DFT results

r²SCAN+rVV10 run on K2CrHf2Se6 (space group C2/m) finished: mean Bader basin volume V_Bader of K = 21.7 Å³, mean Bader basin volume V_Bader of Cr = 12.3 Å³, mean Bader basin volume V_Bader of Hf = 13.2 Å³, mean Bader basin volume V_Bader of Se = 34.5 Å³